{"formula": "titanium carbide (Ti4C3)", "sg": "C2/m, no. 12", "case": "dilute Bi impurity", "xc": "r²SCAN", "solution energy of Bi [eV]": 4.84, "enthalpy of dissolution per Bi atom at saturation [eV]": 5.12, "V(cell with one Bi solute) − V(pristine cell) [Å^3]": 23.7}
{"formula": "scandium zirconium nitride (ScZrN2)", "sg": "P4/mmm, no. 123", "case": "dilute Bi impurity", "xc": "r²SCAN", "solution energy of Bi [eV]": 4.62, "enthalpy of dissolution per Bi atom at saturation [eV]": 4.62, "V(cell with one Bi solute) − V(pristine cell) [Å^3]": 10.2}